First-principles data

r²SCAN+rVV10 predicts that K3In2As3 [Cmce] has a calculated direct gap E_g^dir of 1.16 eV.
r²SCAN predicts that BiSm3O3 [C2/m] (remark: 4f levels left out) has a calculated direct gap E_g^dir of 0.90 eV, a calculated SOC-corrected band gap of 0.42 eV and a calculated SOC-corrected minimum direct gap of 0.78 eV.
HSE06 gives yttrium selenite [P6_3/m] a calculated direct gap E_g^dir of 6.35 eV and a calculated SOC-corrected band gap of 6.21 eV.
HSE06 gives Sr2MnMoO6 [C2/c] a calculated direct gap E_g^dir of 1.93 eV.
HSE06 predicts that TiCaNaCl6 [C2/c] has a calculated direct gap E_g^dir of 2.72 eV.
HSE06 predicts that InPbTl2Br6 [R3] has a calculated direct gap E_g^dir of 0.65 eV.
HSE06 predicts that SrAsO3 [Cm] has a calculated direct gap E_g^dir of 4.97 eV and a calculated SOC-corrected band gap of 4.45 eV.
r²SCAN gives ZrTl2Si3O9 [P6_3/m] a calculated direct gap E_g^dir of 3.79 eV and a calculated SOC-corrected band gap of 3.58 eV.
HSE06 gives GaNa3P2 [Ibam] a calculated direct gap E_g^dir of 1.98 eV and a calculated SOC-corrected band gap of 1.84 eV.
HSE06 predicts that InZn2AsO6 [C2/c] has a calculated direct gap E_g^dir of 3.35 eV and a calculated SOC-corrected band gap of 3.23 eV.
HSE06 predicts that Ba5Cd2Sb5F [Cmcm] has a calculated direct gap E_g^dir of 0.21 eV, a calculated SOC-corrected band gap of 0.12 eV and a calculated SOC-corrected minimum direct gap of 0.12 eV.
HSE06 predicts that Os2Fr3O8 [R-3m] has a calculated direct gap E_g^dir of 0.17 eV.
HSE06 gives TaP2NCl12 [C2/c] a calculated direct gap E_g^dir of 4.21 eV, a calculated SOC-corrected band gap of 4.10 eV and a calculated SOC-corrected minimum direct gap of 4.14 eV.
HSE06 gives KBa2NpO5 [Immm] a calculated direct gap E_g^dir of 2.99 eV.
r²SCAN+U gives ZnNiCrO9P2 [Pnma] a calculated direct gap E_g^dir of 0.91 eV.
HSE06 predicts that AlCuCsF6 [Pnma] has a calculated direct gap E_g^dir of 4.58 eV.